* Ni3Al2 (space group P-1, No. 2): r²SCAN E_form -0.53 eV per atom
* ordered Ba2PtHf0.5Ti0.5O6 (space group P-3m1, No. 164): r2SCAN+rVV10 E_form -2.72 eV per atom
* Nb3Ni2Si (space group Imma, No. 74): r²SCAN E_form -0.39 eV per atom
* Ti2NbAu2B4 (space group P-3m1, No. 164): r²SCAN E_form -0.75 eV per atom
* Pt8Al (space group Cmmm, No. 65): r²SCAN E_form -0.32 eV per atom
* Pd4AgHg3 (space group P4/mmm, No. 123): r²SCAN E_form -0.22 eV per atom
* Ni16Pt15AuGe7Si24B (space group P1, No. 1): r²SCAN E_form -0.49 eV per atom
* La3MnSi5 (space group P-62m): r²SCAN E_form -0.71 eV per atom